{"formula": "RbTlNb2Mo2O12", "sg": "R3m, rhombohedral", "xc": "r2SCAN meta-GGA", "formation energy [eV per atom]": -2.3}
{"formula": "ZnBe3Te4", "sg": "P-43m, cubic", "xc": "Boltzmann equation in r²SCAN", "relative coherence contribution to the lattice thermal conductivity at 300 K (BTE, r2SCAN) [%]": 1.00, "κ_ph anisotropy ratio (max/min, 300 K, r2SCAN-BTE)": 1.00, "lattice thermal conductivity along the least conductive direction at 300 K (BTE, r2SCAN) [W m⁻¹ K⁻¹]": 24.37, "average phonon broadening relative to mode frequency at 300 K from the BTE with the r2SCAN functional [%]": 0.50, "r2SCAN direction-averaged lattice thermal conductivity κ_L at 300 K [W m⁻¹ K⁻¹]": 24.4}
{"formula": "HfNb5Mo6", "sg": "P-3m1, trigonal", "xc": "r2SCAN meta-GGA", "electrical resistivity due to phonon scattering at 300 K in the direction of highest conductivity, calculated with r²SCAN [μΩ-cm]": 8.03, "r2SCAN electrical resistivity anisotropy ratio (max/min)": 1.13, "r2SCAN electron-phonon resistivity at 77 K in the Ziman approximation [μΩ-cm]": 1.11, "temperature coefficient of resistivity (TCR) due to electron-phonon scattering at 300 K, calculated with r2SCAN [% per K]": 0.370, "Drude relaxation time at 300 K (r2SCAN) [fs]": 11.7, "ħω_p (r²SCAN) [eV]": 7.08}
{"formula": "Al2TiO5 (aluminum titanate)", "sg": "P-1, triclinic", "case": "non-spin-polarized", "xc": "r2SCAN meta-GGA", "cell volume per atom [Å³ per atom]": 10}
{"formula": "CuV3O8", "sg": "P-1, triclinic", "xc": "r2SCAN meta-GGA", "net spin moment [μB per atom]": 0.0}
{"formula": "BeSnN2", "sg": "I-42d, tetragonal", "xc": "r²SCAN+rVV10", "shear modulus G [GPa]": 101, "Young's modulus [GPa]": 254}
{"formula": "MgGeTeO6", "sg": "P312, trigonal", "xc": "r2SCAN meta-GGA", "shear modulus G [GPa]": 148, "Young's modulus [GPa]": 361}
{"formula": "In7Se2S6", "sg": "Fm-3m, cubic", "xc": "r2SCAN meta-GGA", "formation energy [eV per atom]": -0.6}
{"formula": "Ag3Sn2Ge3As6", "sg": "I-43m, cubic", "xc": "r2SCAN meta-GGA", "crystallographic density D_x [g/cm3]": 6.33, "formation energy with respect to competing phases [meV atom⁻¹]": -13, "crystal binding energy relative to isolated atoms [eV per atom]": 3.21}
{"formula": "BeH2 (beryllium hydride)", "sg": "Ibam, orthorhombic", "xc": "r2SCAN meta-GGA", "cell volume per atom [Å³ per atom]": 11}
{"formula": "Ba2Pb5Te2", "sg": "P4/nmm, tetragonal", "xc": "r²SCAN+rVV10", "net spin moment [μB per atom]": 0.0}
{"formula": "AgTlSiP2", "sg": "C2/m, monoclinic", "xc": "r2SCAN meta-GGA", "net spin moment [μB per atom]": 0.0}
{"formula": "Cs2AlTiO3N", "sg": "R3, rhombohedral", "xc": "r2SCAN meta-GGA", "r2SCAN electronic dielectric constant": 3.64}
{"formula": "MgCo2O4 (magnesium cobaltite)", "sg": "P4122, tetragonal", "xc": "r2SCAN meta-GGA", "remark": "without scattering by spins", "κ_L along a at 300 K (BTE, r2SCAN) [W m⁻¹ K⁻¹]": 30.49, "r2SCAN lattice thermal conductivity κ_L in the b direction at 300 K from the phonon Boltzmann equation [W m⁻¹ K⁻¹]": 30.49, "c-axis lattice thermal conductivity at 300 K from the Boltzmann transport equation with r2SCAN [W m⁻¹ K⁻¹]": 32.13, "average LTC at 300 K excluding isotope scattering, from r2SCAN Boltzmann transport calculations [W m⁻¹ K⁻¹]": 31.23, "lattice thermal conductivity along the most conductive direction at 300 K (BTE, r2SCAN) [W m⁻¹ K⁻¹]": 32.13}
{"formula": "Ni4SiB", "sg": "P-6, hexagonal", "xc": "r²SCAN, harmonic", "r2SCAN wavenumber of the lowest Γ-point optical phonon (negative when imaginary) [cm^-1]": 22, "ω_max(Γ) (r2SCAN, no LO-TO splitting) [cm^-1]": 668, "r2SCAN frequency of the softest cell-doubling mode (imaginary shown as negative) [cm^-1]": -67, "largest-magnitude imaginary frequency in the r2SCAN phonon spectrum (shown as negative, 0 if none) [cm^-1]": -67, "r²SCAN maximum phonon frequency ω_max [cm^-1]": 671}
{"formula": "HgS (mercury sulfide)", "sg": "Pnma, orthorhombic", "case": "temperature: 900, carriers: electrons, doping: 19", "xc": "AMSET, without screening, in r²SCAN with spin-orbit coupling", "μ_n at 900 K from AMSET [cm²/(V s)]": 9, "Seebeck coefficient calculated with AMSET at 900 K and an electron concentration of 10¹⁹ cm⁻³ [uV/K]": -458, "(S²σ)_max (n-type, T = 900 K, AMSET) [μW/(cm K²)]": 13.5}